First-principles data

α-cristobalite SiO2(101) with 4.9 single silanols per nm², reaction O-H* + Si(nPr)Cl3 → O-SiCl3* + C3H8 (first ligand exchange), 1.63 nm² cell by HSE06-D3(BJ)//r²SCAN+rVV10 (remark: not checked against measurements) → adsorption energy of the reactant before it reacts (negative values mean binding) -0.67 eV, E_rxn (separated products vs. separated reactants) -1.31 eV, energy change from the separated reactants to the separated products, at the energetically preferred site found -1.38 eV, reaction energy ΔE, separated reactants → adsorbed products (before desorption) -1.64 eV, desorption energy of the gaseous product 0.33 eV
Cl adsorbed on the Co/Si-terminated CoSi(100) surface with 16.6 preadsorbed Si atoms per nm², 1.56 nm² cell by RPBE//rev-vdW-DF2 (remark: the same calculation in rev-vdW-DF2 missed its lab check on clean surfaces; the surface itself rearranges; the layer rearranges into a lower form than its reference) → adsorption energy ΔE_ads (exothermic negative) -3.94 eV
pristine (0001) facet of α-phase Al2O3, Cl atom (bonded to Si, and to Al of the surface; one of 2 alike) of intact adsorbed SiH2Cl2, coverage 0.73 per nm² by HSE06 ΔSCF on r²SCAN+rVV10 geometries (remark: not checked against measurements; at best metastable, as a reacted form is lower) → Cl 2p3/2 core-electron binding energy shift (ΔCEBE) relative to Cl bound to Si in an isolated SiH2Cl2 molecule 0.18 eV
dissociative ionization of gas-phase SnBr4 by electron impact to give SnBr3⁺ + Br + 2e⁻ by PBE0-D3(BJ)//ωB97X-D3(BJ) (remark: not checked against measurements) → thermochemical reaction threshold ΔE(0 K) 11.17 eV
rutile TiO2 with 2 Al for Ti and 1 O vacancy in 8 formula units, lowest arrangement found, (101) film clamped to the lattice of SnO2, space group P1, the ideal rutile cell's axes by r²SCAN+rVV10 (remark: this method missed its lab check; the cell is polar, so this may be a frozen ferroelectric's response; r2SCAN+rVV10 missed a lab check of how strain shifts anatase's soft mode; undoped rutile TiO2 comes out much too soft) → frequency of the a-polarised soft phonon 106 cm⁻¹, soft phonon frequency for polarization along b 106 cm⁻¹, soft-mode frequency ωs in the c direction 106 cm⁻¹, fraction of the a-axis ionic permittivity due to the soft mode 0.19, soft-mode dielectric strength normalised to the sum over all polar phonons (E ∥ b) 0.30, soft-mode fraction of the ionic dielectric constant along c 0.64
amorphous In2O3, In atom (with a share of the trapped electrons; neighbours O at 2.15, 2.23, 2.24, 2.36 and 2.36 Å; nearest metal In at 2.85 Å; 3.03 Å from the defect) at interstitial H (charge -1; as a hydroxyl; nearest metals In at 2.2 Å, In at 2.4 Å, In at 2.5 Å, In at 3.0 Å and In at 3.4 Å) by LAK ΔSCF on r²SCAN geometries (remark: not checked against measurements; a learned potential made the glass; it may ionize in a larger cell; metals trap two of the electrons, and in HSE06 such forms are almost never as stable as charge +1; without the cell's charged background, about 0.2 eV higher per unit of positive charge) → In 3d core-level binding energy shift relative to the In average in the defect-free film -0.15 eV
atomic nitrogen adsorbed on the Ni–Si-terminated (111) surface of NiSi, axes b < a < c, the most weakly bound atom of an adsorbed layer of 10.4 N atoms/nm² (8 per cell), with the others left on the surface, most stable site by rev-vdW-DF2 → N local vibrational mode (LVM) frequency, lowest of three, host frozen 472 cm⁻¹, ν_mid(N) (middle of 3 modes, fixed host) 582 cm⁻¹, vibrational wavenumber of N in the frozen host (highest of its three modes) 754 cm⁻¹
amorphous HfO2 with 6.7 OH per nm², HfI4 adsorbed on a full inhibitor layer of trimethoxy(propyl)silane (bound by Si(nPr)(OMe)3 + H* → SiC5H13O2* + CH4O; 2.5 per nm²), 1.19 nm² cell by r²SCAN+rVV10 (remark: not checked against measurements; one patch of a glass that a learned potential made) → adsorption energy of the intact molecule, negative when bound -0.54 eV
anatase TiO2:V,N (2 V replacing Ti, 2 N replacing O, 8-formula-unit cell), lowest arrangement found, stress-free, space group P21, the ideal anatase cell's axes a ≤ b by r²SCAN+rVV10 (remark: not checked against measurements) → lattice constant a 3.794 angstrom, unit-cell dimension b 3.794 angstrom, cell parameter along the c axis 9.343 angstrom, Vf.u. 33.63 Å3, maximum deviation of the cell angles from 90° 0.3 deg
La in place of Hf at the 180° domain wall on (010) in polar orthorhombic (Pca21) HfO2, with the tetragonal pattern reversed and the polar layers in register, which is locally Pbca, charge -1, defect at (0, 0, 0) of the non-polar parent's cell, one defect per 53 Å² of wall, wall moving with oxygen crossing the cation plane by r²SCAN on r²SCAN+rVV10 geometries (remark: not checked against measurements; uncorrected for its images' field, which can attract the wall) → migration barrier for the domain-wall step through the defect, easier direction 0.867 eV, domain-wall step barrier through the defect, harder direction 0.952 eV, highest overall energy barrier for domain-wall motion past the defect in the easier direction 0.977 eV, maximum cumulative energy rise as the domain wall passes the defect, harder direction 1.059 eV
In-Ga-Zn oxide (amorphous, 2:1:3 metal atomic ratio), Zn atom (bonded to 5 O at 2.00 to 2.16 Å), defect-free, quenched sample 2 by r²SCAN with semicore states (remark: such values missed their lab check; a learned potential made the glass) → ⁶⁷Zn quadrupole coupling C_Q (eQV_zz/h) 19.3 MHz
gas-phase reaction BH2(CF3) → BH + CHF3 by ωB97M(2)//PBE0-D3(BJ) (remark: not checked against measurements) → ΔH(298 K) of reaction 338.2 kJ/mol
gaseous InMe2(SiCl3) by PBE0-D3(BJ) → molecular dipole moment 3.57 D, HOMO eigenvalue -7.25 eV, calculated ΔE_HOMO-LUMO 5.22 eV, zero-point vibrational energy 200.8 kJ/mol, standard absolute molar entropy, 298 K 501 J/(mol K), calculated harmonic wavenumber of the strongest IR absorption band 551 cm⁻¹
w-AlN, tantalum interstitial defect, charge +5, no free-carrier scattering, 1e20 defects/cm³ by HSE06 (partly with r²SCAN force constants) + T-matrix and Boltzmann transport (remark: the same calculation in r2SCAN missed its lab check on dopants that give free carriers; the defect's scattering is probably a little low) → mode-averaged phonon-defect scattering rate at ν = 2 THz 17 ns⁻¹, mode-averaged phonon-defect scattering rate at ν = 3 THz 230 ns⁻¹, mode-averaged phonon-defect scattering rate at ν = 4 THz 180 ns⁻¹, mode-averaged phonon-defect scattering rate at ν = 6 THz 210 ns⁻¹, mode-averaged phonon-defect scattering rate at ν = 8 THz 290 ns⁻¹, mode-averaged phonon-defect scattering rate at ν = 12 THz 420 ns⁻¹
neon–bromine neutral-atom pair in isolation, lowest electronic state found, relative to the separate atoms by scalar-relativistic MP2 (remark: not checked against measurements) → interatomic potential energy U(r) at r = 1 Å 56.19 eV, interatomic potential energy U(r) at r = 1.1 Å 36.40 eV, interatomic potential energy U(r) at r = 1.2 Å 24.51 eV, interatomic potential energy U(r) at r = 1.3 Å 17.04 eV, interatomic potential energy U(r) at r = 1.4 Å 12.04 eV, interatomic potential energy U(r) at r = 1.5 Å 8.523 eV
bare (100) surface of TiN, ordered monolayer of the phosphonic acid C4H11O3P (R-PO(OH)2 → RPO3* + H2, R = butyl), 3.2 molecules per nm², 2 per cell by optB88-vdW on rev-vdW-DF2 geometries (remark: not checked against measurements; noisy by about 0.05 eV) → φ (uncoated substrate) 3.19 eV
orthorhombic antipolar Hf0.5Zr0.5O2 (space group No. 61, Pbca) containing calcium on 3.12% of its cation sites and charge-balancing oxygen vacancies on 1.56% of its O sites, clamped to the polar phase's (001) plane at -3% biaxial strain, in its own lowest orientation, one quasi-random Zr16Hf15CaO63 cell by r²SCAN+rVV10 → ECN of O 3.4, mean bond length around O 2.131 angstrom
single Si vacancy in the near-interface region of Si3N4 on (001)-oriented Si, 3.8 Å into the Si from interface 2, at a site bonded to 4 Si by DFT-HSE06 (remark: one site in one model; one charge is only metastable; a nearby site is lower; a lower state of another sort isn't counted; includes a wider rearrangement of the stack; not converged with the cell's size; this method missed its lab check) → charge transition level above the Si VBM for +2 → +1, at the fixed geometry of the initial charge state -0.23 eV, relaxation energy after the vertical transition from charge +2 to +1 0.09 eV, mass-weighted displacement ΔQ between charge states +2 and +1 1.4 amu^½ Å
OH adsorbed on the bare (110) facet of Mo, coverage 0.89 per nm², intact by vdW-DF2 → shortest bond from adsorbate O to surface Mo 2.19 angstrom
melt-quenched amorphous InGaZnO4 (quench rate 3 K/ps), O atom (bonded to 1 In, 1 Ga and 1 Zn; 3.84 Å from the defect) at interstitial H (charge -1; as a hydroxyl; nearest metals Ga at 2.4 Å, Zn at 2.5 Å, Zn at 2.6 Å, In at 2.7 Å and In at 2.8 Å) by HSE06 on r²SCAN geometries (remark: such values missed their lab check; a learned potential made the glass; metals trap two of the electrons, and in HSE06 such forms are almost never as stable as charge +1; includes a lasting rearrangement of the glass) → ¹⁷O NMR quadrupolar coupling parameter C_Q 5.96 MHz
Nb in Im-3m, #229, unsupported nanowire of diameter 1.09 nm with its axis along [110], made, 24 atoms per repeat by PBEsol on rescaled r²SCAN geometries (remark: not checked against measurements) → energy ΔE above the bulk crystalline phase (T = 0 K) 1.063 eV/atom, (E − E_bulk)/A at 0 K (A the nominal surface area) 2.59 J/m2
calcium–copper neutral-atom pair in isolation, lowest electronic state found, the interaction energy over the bare nuclei's repulsion by scalar-relativistic r²SCAN (remark: not checked against measurements) → screening function of the repulsive pair potential at 1.1 Å 0.00597, screening function of the repulsive pair potential at 1.2 Å 0.00408, screening function of the repulsive pair potential at 1.3 Å 0.00275, screening function of the repulsive pair potential at 1.4 Å 0.00184, screening function of the repulsive pair potential at 1.5 Å 0.00122, screening function of the repulsive pair potential at 1.6 Å 0.000779
silver replacing one host atom in the outermost plane of the tungsten (100) surface by r²SCAN+rVV10 on rescaled rev-vdW-DF2 geometries (remark: the same calculation in rev-vdW-DF2 missed its lab check on pure metals) → Ag_W defect formation energy with chemical potentials from solid Ag and solid W -0.27 eV, segregation energy ΔE_seg referenced to a like site 4.6 Å beneath the surface (negative values favour this site) -3.03 eV
otherwise clean Ge(001)-2×1, strained by +1.5% in its plane, reaction BH2* → BH* + H* (decomposition of an adsorbed fragment; the group's H moves to a surface Ge atom that is three or more bonds from its site, and its B atom bonds to a surface Ge atom that is bonded to its site) at the two atoms of one dimer (Ge-BH2 and Ge-H), 2.64 nm² cell by transition-state theory on rev-vdW-DF2//r²SCAN+rVV10 (remark: r2SCAN+rVV10 missed its lab check on barriers; the surface rearranged as it relaxed) → log10(k/s⁻¹) at 300 °C -0.3, log10(k/s⁻¹) at 400 °C 1.7, log10(k/s⁻¹) at 500 °C 3.2
copper (111) surface with adsorbed OH, 0.9 nm² cell by RPBE//rev-vdW-DF2 → average formation energy per adsorbate at a coverage of 1.1 nm⁻², relative to gas-phase H2O and H2 0.44 eV, average formation energy per adsorbate at a coverage of 4.4 nm⁻², relative to gas-phase H2O and H2 0.47 eV, average formation energy per adsorbate at a coverage of 6.7 nm⁻², relative to gas-phase H2O and H2 0.47 eV, average formation energy per adsorbate at a coverage of 8.9 nm⁻², relative to gas-phase H2O and H2 0.50 eV, average formation energy per adsorbate at a coverage of 13.3 nm⁻², relative to gas-phase H2O and H2 0.80 eV, average formation energy per adsorbate at a coverage of 14.4 nm⁻², relative to gas-phase H2O and H2 0.93 eV
gaseous Hf(MeCp)2⁺, doublet, cation of: bis(methylcyclopentadienyl)hafnium by ωB97X-D3(BJ) → minimum center–ligand bond length r(Hf–C) 2.390 angstrom, max. central atom-ligand distance d(Hf-C) 2.459 angstrom, MeCp-Hf-MeCp angle 141 degrees
vacancy-compensated Ga-doped Hf0.5Zr0.5O2 (monoclinic, P21/c) with 6.25% Ga on cation sites and 1.56% vacancies on O sites, clamped to the polar phase's (001) plane at +1% biaxial strain, in its own lowest orientation, one quasi-random Hf15Zr15Ga2O63 cell by r²SCAN+rVV10 (remark: not checked against measurements) → shortest pseudocubic lattice parameter 5.077 angstrom, length of the middle pseudocubic axis 5.162 angstrom, longest pseudocubic axis 5.296 angstrom
bare (0001) face of ruthenium, methoxo(methyl)bis(methylcyclopentadienyl)hafnium adsorbed on a full inhibitor layer of acetylacetone (enol) (bound by Hacac → C5H7O2* + ½ H2; 2.5 per nm²), 1.57 nm² cell, gas at 10 Pa by transition-state theory on rev-vdW-DF2//r²SCAN+rVV10 (remark: not checked against measurements; with estimated vibrations) → lg θeq for molecular adsorption at 250 °C, with no reactions considered -7.5
Si2N2O in Cmc21, O on N's site next to a vacancy of Si, charge -1 by DFT-r2SCAN (remark: such values missed their lab check) → initial-state O 1s BE shift vs. pristine bulk (one atom, 1.6 Å from defect center) -1.55 eV, initial-state N 1s core-level binding-energy shift relative to the perfect crystal (single atom 1.8 Å from the defect center, lower value of the 2 inequivalent sites at that distance) -1.11 eV, N 1s BE shift vs. defect-free bulk in the initial-state approximation (single atom 1.8 Å from the defect centre, higher-valued of 2 environments at this distance) 0.38 eV, initial-state O 1s BE shift vs. pristine bulk (one atom, 2.5 Å from defect center) -0.42 eV, initial-state N 1s BE shift vs. pristine bulk (one atom, 2.7 Å from defect center) -1.87 eV, initial-state O 1s BE shift vs. pristine bulk (one atom, 2.8 Å from defect center) -1.14 eV
CuAl in C2/m, off-center Cl on Al's site, the 2d Al site, cell with β = 125° by RPBE (remark: not checked against measurements) → formation energy relative to the most stable Cl site in the extreme Cu-rich limit, where a native defect has zero formation energy 0.42 eV, formation energy relative to the most stable Cl site in the extreme Al-rich limit, where a native defect has zero formation energy 1.08 eV, relative formation energy of Cl (most stable site = 0) at chemical potentials midway between the two limits 0.68 eV
gas-phase dissociative ionization e⁻ + i-C4H10 → iBu + H⁺ + 2 e⁻, parent molecule: isobutane by PBE0-D3(BJ)//ωB97X-D3(BJ) → thermochemical reaction threshold ΔE(0 K) 17.79 eV
4H-SiC, iron interstitial defect, 4H polytype, charge +1, spin 3/2, about C3v symmetry, nucleus: C with 4 Si at 1.86 to 2.01 Å and 1 Fe at 2.09 Å, 2.09 Å from the atom with the most spin, mean of 3 alike by PBEsol on HSE06 geometries → ¹³C isotropic hyperfine parameter a_iso 4.47 MHz, b(¹³C) (where A∥ = a + 2b) 1.40 MHz, Voronoi atomic spin population ρ 0.066 electrons